Computed values

SrCr4Se8 in R-3m, Ta substituting for Cr (site 1 of 2), 1 in 8 | PBEsol+DMFT | largest local d moment surviving at long times in the paramagnet 3.084 μ_B | maximum short-time (τ = 0) d-shell moment 3.328 μ_B
MgRu2Sn2 in P4/mbm | PBEsol+DMFT | largest local d moment surviving at long times in the paramagnet 0.062 μ_B | maximum short-time (τ = 0) d-shell moment 1.400 μ_B | quasiparticle mass enhancement 1/Z 1.149
W2MoVO8 in Cmm2, (010) surface, 6.8 Å film | PBEsol+DMFT (remark: doubtful: the result may owe much to the strain of another method's geometry) | largest local d moment surviving at long times in the paramagnet 1.818 μ_B | maximum short-time (τ = 0) d-shell moment 2.331 μ_B
Ti2Ta2AlC3 in P3m1 | PBEsol+DMFT | largest local d moment surviving at long times in the paramagnet 0.123 μ_B | maximum short-time (τ = 0) d-shell moment 1.559 μ_B
Hf4IrCo3 in R-3m, neutral Co vacancy (site 1 of 2), 32-atom cell | PBEsol+DMFT | largest local d moment surviving at long times in the paramagnet 0.800 μ_B | maximum short-time (τ = 0) d-shell moment 1.565 μ_B
CrOF3 in P4_1 | PBEsol+DMFT | largest local d moment surviving at long times in the paramagnet 1.078 μ_B | maximum short-time (τ = 0) d-shell moment 1.780 μ_B
Sc2CoGa in P4/mmm, neutral Sc vacancy, 32-atom cell | PBEsol+DMFT | largest local d moment surviving at long times in the paramagnet 0.455 μ_B | maximum short-time (τ = 0) d-shell moment 1.495 μ_B
Co3Ni in P-6m2 | PBEsol+DMFT | largest local d moment surviving at long times in the paramagnet 0.748 μ_B | maximum short-time (τ = 0) d-shell moment 1.605 μ_B
ScRhGaAl4 in P4/mmm | PBEsol+DMFT | largest local d moment surviving at long times in the paramagnet 0.007 μ_B | maximum short-time (τ = 0) d-shell moment 1.083 μ_B
Mn2CrGeS6 in R3, neutral Li interstitial, calculated in a cell of 30 atoms | PBEsol+DMFT | largest local d moment surviving at long times in the paramagnet 4.087 μ_B | maximum short-time (τ = 0) d-shell moment 4.186 μ_B
NbFe2Pd in P4/mmm, neutral Nb on the Pd site, calculated in a cell of 32 atoms | PBEsol+DMFT | largest local d moment surviving at long times in the paramagnet 1.179 μ_B | maximum short-time (τ = 0) d-shell moment 2.108 μ_B
VGa2O4 in Imma, Hf substituting for V, 1 in 4 | PBEsol+DMFT | largest local d moment surviving at long times in the paramagnet 2.910 μ_B | maximum short-time (τ = 0) d-shell moment 2.994 μ_B